Computed values

SrPdTeO6 in No. 149 / r2SCAN / elastic constant C11: 221 GPa / elastic constant C12: 107 GPa / elastic constant C13: 61.9 GPa / elastic constant C33: 117 GPa / elastic constant C44: 44.0 GPa / elastic constant C15: -14.2 GPa
RbBS3 in No. 14 / r2SCAN / distance between the nearest boron and sulfur atoms: 1.90 Å / distance between the nearest rubidium and sulfur atoms: 3.39 Å
SmZrF7 in P21 / r2SCAN (remark: signs depend on the cell's orientation) / r22^ion: 0.59 pm/V / r32^ion: 0.20 pm/V / r43^ion: 0.14 pm/V / r12^ion: -0.15 pm/V / r52^ion: 0.09 pm/V / r41^ion: 0.04 pm/V
Sr3Al2WO9 in No. 164, T = 300 K / r2SCAN / 100 × F_cubic/F_harmonic at classical thermal displacements: 12 / 100 × τ_4ph⁻¹/τ_total⁻¹ for heat-carrying modes: 7 / coherences' conductivity κ_C as a percentage of total lattice thermal conductivity: 10
CrBAsO in Pmc21 / r2SCAN / E_f: -0.69 eV/atom
AgVF6 in No. 12, holes / r²SCAN with spin–orbit coupling (remark: The undoped crystal's own electrons and holes change the coefficient by 10 μV/K or more up to 10¹⁹ per cm³ at 900 K, and the second set's often at heavier doping and lower temperature too. Those values hang on the gap, and on giving electrons and holes the same relaxation time. r2SCAN usually makes a gap too narrow. HSE06 gives these bands a gap of 2.10 eV) / Seebeck coefficient at 600 K and a carrier concentration of 1e+18 cm⁻³: 798 uV/K / Seebeck coefficient at 600 K and a carrier concentration of 1e+19 cm⁻³: 602 uV/K / Seebeck coefficient at 600 K and a carrier concentration of 1e+20 cm⁻³: 405 uV/K / Seebeck coefficient at 600 K and a carrier concentration of 1e+21 cm⁻³: 215 uV/K
Sc2GeS4 in Pnma / HSE06 with spin–orbit coupling / intrinsic electrical conductivity divided by the relaxation time at 900 K: 5.2e-05 ×10¹⁸ per Ω m s
LiErSe2 in R-3m / r2SCAN / strongest infrared line wavenumber: 154 cm⁻¹ / intensity of the strongest IR band: 809 km/mol / total infrared absorption intensity: 1562 km/mol / maximum polar-mode LO frequency ω_LO: 319 cm⁻¹